{"formula": "Ni₂RuAlC", "sg": "P4/mmm, #123", "xc": "PBEsol", "enthalpy of formation [eV atom⁻¹]": -0.22}
{"formula": "NiZrTiSi₃", "sg": "Amm2, #38", "xc": "BEEF-vdW", "density of states within about 0.2 eV of the Fermi energy [states/eV per atom]": 0.596}
{"formula": "CrRuPd6", "sg": "P4/mmm", "xc": "HSE06", "calculated energy gap [eV]": 0.00}
{"formula": "CdPb₅Se₃Te₃", "sg": "P3m1, #156", "case": "under biaxial strain of -4.5% in the (112̄0) plane", "xc": "B3LYP", "calculated min. direct gap [eV]": 1.157}
{"formula": "AuLaCa₂Te₄", "sg": "P2/m, #10", "xc": "HSE06", "calculated min. direct gap [eV]": 0.927}
{"formula": "Al₂In₂P₃Sb", "sg": "Cm, #8", "xc": "PBEsol+D3", "enthalpy of formation [eV atom⁻¹]": -0.29}
{"formula": "WCoSi", "sg": "F-43m", "xc": "LDA", "average volume per atom [Å³/atom]": 13.6}
{"formula": "Sc₈Ge₄TeSe₃", "sg": "R3̄m, #166", "xc": "PET-OMat-S (machine-learned potential)", "elastic stiffness constant C44 [GPa]": 56.23, "ν_VRH": 0.257, "longitudinal wave velocity of the polycrystalline aggregate [km s⁻¹]": 5.035, "transverse elastic wave velocity in the polycrystal [km s⁻¹]": 2.879, "ΘD (elastic) [K]": 341.5}
{"formula": "LiZr₄", "sg": "C2/m, #12", "xc": "r²SCAN", "cell parameter a [Å]": 11.26, "unit-cell parameter b [Å]": 3.273, "c [Å]": 7.906, "mass per unit volume [g/cm^3]": 5.721, "⟨dNN⟩ [Å]": 2.901, "lattice parameter β (conventional cell) [degrees]": 132.2}
{"formula": "Al3BP4", "sg": "R3m", "xc": "mTASK", "calculated energy gap [eV]": 2.10}
{"formula": "V₂PtGe₄", "sg": "R3̄m, #166", "case": "keeping the PtNi₂Ge₄ lattice", "xc": "LDA", "density of states within about 0.2 eV of the Fermi energy [states/eV per atom]": 1.113, "max. atomic spin moment ms [μB]": 0.001}
{"formula": "MnVBaP₂", "sg": "I4̄m2, #119", "case": "under biaxial strain of -0.75% in the (001) plane", "xc": "HSE06", "remark": "doubtful", "net magnetic moment μ [μ_B/atom]": 0.40}
{"formula": "double perovskite OsLa₂LiO₆", "xc": "BEEF-vdW", "net magnetic moment μ [μ_B/atom]": 0.30}
{"formula": "CoIr₂Ru", "sg": "Pmmm, #47", "case": "magnetic ordering: 120° spiral", "xc": "PBEsol", "⟨dNN⟩ [Å]": 2.601}
{"formula": "C₃₈H₅₂N₂O₂", "sg": "P1̄, #2", "xc": "HSE06+D3", "calculated min. direct gap [eV]": 2.920}
{"formula": "Bi₅Ta₃In", "sg": "P6/mmm, #191", "case": "under biaxial strain of -1% in the (101̄0) plane", "xc": "HSE06", "calculated energy gap [eV]": 0.00}